Simulation summary

bare W(110), reaction C2F3O* → CF3* + CO* at a full inhibitor layer of CF3COOH (bound by CF3COOH → C2OF3* + O* + ½ H2; 3.4 per nm²), 1.48 nm² cell / transition-state theory on optB88-vdW//r²SCAN+rVV10 (remark: r2SCAN+rVV10 missed its lab check on layers' densities and losses; the products may lie far above their lowest places; with estimated vibrations) / log10 of the reverse rate constant in s⁻¹ at 250 °C: 6.1
bare Cu(100), reaction [C4H9S]* + MoCl5 → Cl* + [C4H9S]MoCl4 at a full inhibitor layer of butanethiol (bound by BuSH → C4H9S* + ½ H2; 5.9 per nm²), 1.01 nm² cell, gas at 10 Pa / transition-state theory on rev-vdW-DF2//r²SCAN+rVV10 (remark: not checked against measurements; a lower path may exist; an inhibitor lifts off the surface, over an unknown barrier; each molecule is taken to wait as the bound ion; from a constrained structure, not a true saddle; includes a rearrangement of the surface; other bonds change too; the top may be a constrained point on the way into the layer; with estimated vibrations) / log10 of the reverse rate constant in s⁻¹ at 400 °C: 3.9 / log10 γ (γ = reaction probability per collision) at 400 °C: -12.5
TiN(100) (clean surface), reaction C4H12NSi* → CH3* + C3H9NSi* at a full inhibitor layer of bis(dimethylamino)dimethylsilane (bound by SiMe2(NMe2)2 → SiC4H12N* + C2H6N*; 1.1 per nm²), slab cell with a surface area of 1.78 nm² / transition-state theory on optB88-vdW//r²SCAN+rVV10 (remark: r2SCAN+rVV10 missed its lab check on layers' densities and losses; the products may lie far above their lowest places; with estimated vibrations) / log10 of the reverse rate constant in s⁻¹ at 250 °C: 10.1
Ru(0001), with a quarter layer of O in hcp hollows (2×2), reaction Hf(OtBu)4 → C16H35HfO4* + H* (by C-H scission, on the surface's metal atoms; Hf(OtBu)4 = tetrakis(tert-butoxo)hafnium), 1.76 nm² cell, gas at 10 Pa / transition-state theory on optB88-vdW//r²SCAN+rVV10 (remark: r2SCAN+rVV10 missed its lab check on sticking probabilities; other bonds change too; with estimated vibrations) / log10 of the reverse rate constant in s⁻¹ at 250 °C: 6.8